Simulation summary

Crystal; Symmetry; Case; Functional; Remark; Result; experimental value
FeZnTe2; P-4m2; +3.6% biaxial strain in the (001) plane; rev-vdW-DF2; -; net spin moment 0.00 μ_B/atom; -
Al₃As₂Sb; P3m1, trigonal; -; PET-OMAD-S (machine-learned potential); -; "shear modulus (VRH average) 32.63 GPa; Young's modulus (Voigt–Reuss–Hill average) 82.97 GPa; C11 107.6 GPa; C12 38.31 GPa; C13 32.98 GPa; C33 121.4 GPa"; -
27R-SiC; R3m, rhombohedral; uniaxial [1-100] strain of +0.75%; GGA-PBE; -; "strain energy per atom 0.825 meV/atom; tension-positive uniaxial stress 3.425 GPa"; -
Na4SeSO8; F222; -; r2SCAN+D3(BJ); doubtful; orientationally averaged effective hole mass (harmonic average) 4.669 mₑ; -
ZrHfSe₄; P-4m2, tetragonal; under an applied pressure of 0.5 GPa; r²SCAN; -; cell volume per atom 23.8 A^3/atom; -
GeSb₂S₂Te₂; -; two-dimensional (2D) nanosheet, in-plane εxx = εyy = -1.6%; r²SCAN; doubtful; ionization potential 6.34 eV; -
HgGa₅; P-6m2, hexagonal; -; PET-MAD-S 1.6 (machine-learned potential); -; cell volume per atom 19.3 A^3/atom; -
CsCl-type CoFe; -; -; GGA-PBEsol; -; net spin moment 2.24 μ_B/atom; saturation moment per atom = 2.5 μB (0 K)
SnBi₂P₂I₂; R3m, rhombohedral; -; r²SCAN; -; D(E) averaged from about 0.2 eV below to about 0.2 eV above EF 0.555 states/eV per atom; -
Fe5Co4Ni; Cmmm; +2.4% biaxial strain in the (001) plane, other dimensions held; RPBE; -; "D(E) averaged from about 0.2 eV below to about 0.2 eV above EF 0.894 states/eV per atom; degree of spin polarisation around EF -67.69 %; maximum site-projected spin moment 2.836 μB"; -
Na₃Au₂; P4/mmm, tetragonal; under an applied pressure of 2 GPa; MACE-MPA-0 (machine-learned potential); -; cell volume per atom 22.1 A^3/atom; -
NbP; I4₁md, tetragonal; (110) plane strained biaxially by -1%; GGA-PBEsol; -; lowest optical phonon frequency at Γ (imaginary shown as negative) 190.5 cm⁻¹; -